r2SCAN predicts that a Fe₃Co(112) slab (space group P4/mmm) has a surface formation energy of 2.8 J m⁻².

r2SCAN+rVV10 predicts that the (001) surface of Na2CS3 (space group C2/c) has a surface formation energy of 0.3 J m⁻².

r2SCAN predicts that a ZrIrPt₂(001) slab (space group P4/mmm) has a surface formation energy of 2.5 J m⁻².

r2SCAN predicts that a Fe₃Al₈(201) slab (space group C2/c) has a surface formation energy of 1.5 J m⁻².

r2SCAN gives a Sr₂BN₂F(100) slab (space group Pnma) a surface formation energy of 0.9 J m⁻².

r2SCAN predicts that a Lu₁₅In₄HfN₂₀(01-15) slab (space group R3m) has a surface formation energy of 1.2 J m⁻².

r2SCAN gives a zinc selenate(100) slab (space group I-4) a surface formation energy of 0.4 J m⁻².

r2SCAN predicts that a MnNb₃₅N₁₈(101) slab (space group P1) has a surface formation energy of 2.5 J m⁻².

r2SCAN gives a MgCd₂BeS₄(230) slab (space group Pc) (remark: perhaps lowered by a distortion) a surface formation energy of 0.5 J m⁻².

r2SCAN predicts that the (100) surface of YMg4Cu (space group Cmmm) has a surface formation energy of 1.0 J m⁻².

r2SCAN gives a L21 AgAuZn₂(110) slab a surface formation energy of 0.9 J m⁻².

r2SCAN predicts that a MnIrGa₂(112) slab (space group I4/mmm) has a surface formation energy of 1.0 J m⁻².

r2SCAN gives a CoNiSi₄(01-12) slab (space group R-3m) (nonmagnetic calculation) a surface formation energy of 1.5 J m⁻².

r2SCAN gives the (010) surface of MnAg3In2 (space group Pm) a surface formation energy of 0.7 J m⁻².

r2SCAN predicts that a Co₅Si(01-12) slab (space group P-3m1) has a surface formation energy of 2.2 J m⁻².

r2SCAN predicts that a Zr₂NbGe₂(321) slab (space group Immm) has a surface formation energy of 1.6 J m⁻².

r2SCAN gives a CdSn₂O₅(110) slab (space group Cmcm) a surface formation energy of 0.8 J m⁻².

LDA predicts that an IrPd₁₁Au₄Sn₁₀Sb₆(10-11) slab (space group P-3m1) has a surface formation energy of 1.1 J m⁻².

r2SCAN predicts that a Nb₄N₅(100) slab (space group I4/m) has a surface formation energy of 1.7 J m⁻².

r2SCAN+rVV10 predicts that a lanthanum orthoniobate(310) slab (space group I4₁/amd) has a surface formation energy of 0.8 J m⁻².

r2SCAN gives a NiAs-type PtSb(11-20) slab a surface formation energy of 0.7 J m⁻².

r2SCAN predicts that a Ce₂Os₃Si(0001) slab (space group R-3m) (same orientation, cut at a different position) has a surface formation energy of 1.6 J m⁻².

r2SCAN predicts that a Ca₇CuZn₈O₁₆(310) slab (space group P2₁) has a surface formation energy of 1.1 J m⁻².

r2SCAN predicts that the (001) surface of TiSi2O6 (space group P43212) has a surface formation energy of 1.5 J m⁻².

r2SCAN gives a W₂NiRu(221) slab (space group Cmcm) (nonmagnetic calculation) a surface formation energy of 3.0 J m⁻².

LDA predicts that a LaOs(21-30) slab (space group P6₃/mmc) has a surface formation energy of 1.3 J m⁻².

r2SCAN gives a Mn₃Co₈Si₅(221) slab (space group Pm-3m) a surface formation energy of 2.6 J m⁻².

r2SCAN predicts that a Li₁₃MgScZr₆N₁₄(0001) slab (space group P3) has a surface formation energy of 0.6 J m⁻².

r2SCAN gives a Zr₂AuN(10-10) slab (space group P6₃/mmc) a surface formation energy of 1.5 J m⁻².

r2SCAN gives the (118) surface of RuIr2Zn9 (space group I4/mmm) a surface formation energy of 1.4 J m⁻².

r2SCAN+U predicts that the (310) surface of RhVO4 (space group I41md) (remark: may be polar) has a surface formation energy of 1.1 J m⁻².

r2SCAN predicts that a τ4-FeAl₃Si₂(110) slab (space group Pbcn) (nonmagnetic calculation) has a surface formation energy of 1.3 J m⁻².